Calculated properties

r²SCAN predicts that interstitial H near the interface of amorphous HfO2 on amorphous Al2O3 (1.4 Å into the amorphous Al2O3 from interface 2, bonded to 1 O at charge +1, bonded to 2 Hf at charge -1) (remark: one site in one model; a metastable level in HSE06; the H stays a proton, with its electrons on the stack's own atoms; the same calculation in HSE06 missed its lab check) has a (+1/0) charge transition level above the VBM of amorphous HfO2 of 3.80 eV.
r²SCAN predicts that a regular Hf atom (as a self-trapping site) near the interface of amorphous HfO2 on amorphous SiO2 (at a depth of 1.7 Å in amorphous HfO2 from interface 1, 6-fold coordinated by O) (remark: one site in one model; the glass itself may hold the carrier; the same calculation in HSE06 missed its lab check) has a (0/-1) charge transition level above the VBM of amorphous HfO2 of 4.28 eV.